Compound  Case  Method  Remark  Isotropic component of the ¹⁷⁷Hf hyperfine tensor [MHz]  ¹⁷⁷Hf dipolar HFC A_dip (A∥ = A_iso + 2A_dip) [MHz]
monoclinic HfO2  Li–Sc defect pair (Li_i–Sc_Hf), charge +1, spin 1/2, about C1 symmetry, nucleus: Hf with 7 O at 2.03 to 2.27 Å, 2.27 Å from the atom with the most spin  DD-PBE0 on HSE06 geometries  the isotropic part lacks core polarization  -10.7  -0.33